{"formula": "GaHf6Sb2 (10-10) surface", "sg": "P-62m, hexagonal", "case": "19.4 Å thick", "xc": "HSE06", "D(E) averaged from about 0.2 eV below to about 0.2 eV above EF [states/eV per atom]": 0.476}
{"formula": "AlO3Y (0 0 1) surface", "sg": "Pnma, orthorhombic", "case": "10.3 Å thick", "xc": "HSE06", "calculated band gap Eg [eV]": 5.1}
{"formula": "SiSrZn", "sg": "P63/mmc, hexagonal", "case": "neutral C interstitial, 24-atom supercell", "xc": "mBEEF", "remark": "doubtful: the average over energy may be far from the value at the Fermi level itself, and can even change the other way", "D(E) averaged from about 0.4 eV below to about 0.4 eV above EF [states/eV per atom]": 0.235}
{"formula": "Se2Te", "sg": "C2, monoclinic", "case": "two-dimensional (2D) nanosheet, N = 3 layers", "xc": "r²SCAN+D3(BJ)", "calculated minimum direct energy gap [eV]": 1.425}
{"formula": "CaIn3", "sg": "P63/mmc, hexagonal", "case": "neutral Ca monovacancy, 24-atom supercell", "xc": "r2SCAN", "D(E) averaged from about 0.4 eV below to about 0.4 eV above EF [states/eV per atom]": 0.510}
{"formula": "La3OSn", "sg": "R-3m, rhombohedral", "case": "Cl-on-O substitution, 1-in-7 replacement", "xc": "TM", "remark": "doubtful: it includes the strain energy of another functional's geometry", "substitution energy [eV]": 3.9}
{"formula": "ordered Mg0.375Zn0.625O", "sg": "Pm, monoclinic", "xc": "r2SCAN", "remark": "doubtful: it includes the strain energy of another functional's geometry", "E_form [eV/atom]": -2.1}
{"formula": "NbV6", "sg": "R-3, rhombohedral", "xc": "PET-OMat-S (machine-learned potential)", "average volume per atom [Å³ per atom]": 14}
{"formula": "AgAl4Co2Ni", "sg": "Cmmm, orthorhombic", "case": "neutral Al on the Ni site, relative to the pure elements, supercell of 32 atoms", "xc": "MACE-MPA-0 (machine-learned potential)", "E_form [eV]": 1.7}
{"formula": "ordered In0.6Al0.4P0.2Sb0.8", "sg": "R3m, rhombohedral", "case": "As-on-Sb substitution (site 2 of 4), 1-in-16 replacement", "xc": "r²SCAN0", "calculated largest gap near EF [eV]": 1.174, "calculated energy gap between occupied and unoccupied states [eV]": 1.174}
{"formula": "Cu2InSSe2", "sg": "Cc, monoclinic", "xc": "PBEsol", "remark": "without LO-TO splitting", "ω_max(Γ) [cm^-1]": 317}
{"formula": "Fe9S6Se2", "sg": "I4/mmm, tetragonal", "xc": "PBEsol", "total magnetic moment per atom [μ_B/atom]": 0.5}
{"formula": "CN2Ti6 (0 0 1) surface", "sg": "P42/mnm, tetragonal", "case": "18.2 Å thick", "xc": "r2SCAN", "nearest-neighbor distance averaged over all atoms [Å]": 2.044, "separation of the film's two opposite outermost atomic planes [Å]": 16.65, "smallest interatomic separation [Å]": 1.904}
{"formula": "ordered Sn0.5Ge0.5In2Se4", "sg": "R3m, rhombohedral", "case": "neutral Ge on the Se site (next to 3 In and 1 Sn), 28-atom supercell", "xc": "r2SCAN", "D(E) averaged from about 0.4 eV below to about 0.4 eV above EF [states/eV per atom]": 0.160}
{"formula": "AgAuCuIn2", "sg": "P3m1, trigonal", "xc": "PBEsol", "average volume per atom [Å³ per atom]": 19}
{"formula": "Ni2SbZr2", "case": "(100) thin film, ≈10-Å-thick layer, indices in the ordered crystal's lattice basis", "xc": "rMS-RPBEl", "vacuum work function [eV]": 3.4}
{"formula": "Cl4Os", "sg": "Cmmm, orthorhombic", "case": "Bi-on-Os substitution, 1-in-6 replacement", "xc": "r²SCAN+D3(BJ)", "unit cell dimension a [Å]": 8.198, "lattice parameter b [Å]": 8.290, "lattice constant c [Å]": 3.664, "average bond length at the dopant site (6 nearest neighbors) [Å]": 2.672, "relative change in volume per atom [%]": 5.158}
{"formula": "ordered Si1.5Ge0.5C", "sg": "P1, triclinic", "xc": "PBEsol", "D(E) averaged from about 0.4 eV below to about 0.4 eV above EF [states/eV per atom]": 0.147}
{"formula": "CHgN2", "sg": "P21/c, monoclinic", "case": "Cu-on-Hg substitution, 1-in-8 replacement", "xc": "AK13", "total magnetization of the cell [μ_B]": 0.999, "largest local spin magnetic moment μ_spin [μ_B]": 0.556}
{"formula": "Na2AuSb", "sg": "Cmcm", "case": "As substituting for Sb, 1 in 8", "xc": "PET-OMat-S (machine-learned potential)", "substitution energy [eV]": -0.1}
{"formula": "CdHg5Te6", "sg": "P1, triclinic", "case": "neutral Hg on the Te site (site 6 of 6), relative to the pure elements, supercell of 24 atoms", "xc": "r2SCAN", "E_form [eV]": 1.5}
{"formula": "Ag2CdS2Se2Si", "sg": "Fmm2, orthorhombic", "xc": "PET-OMAD-S (machine-learned potential)", "remark": "without LO-TO splitting", "ω_max(Γ) [cm^-1]": 460}
{"formula": "CoLa6Rh (11-20) surface", "sg": "R-3, rhombohedral", "case": "10.1 Å thick", "xc": "BEEF-vdW", "D(E) averaged from about 0.2 eV below to about 0.2 eV above EF [states/eV per atom]": 1.368}
{"formula": "Cu2O5Sc2Se2Sr3", "sg": "I4/mmm, tetragonal", "case": "S-on-Se substitution, 1-in-4 replacement", "xc": "optB88-vdW", "remark": "doubtful: it includes the strain energy of another functional's geometry", "substitution energy [eV]": -0.5}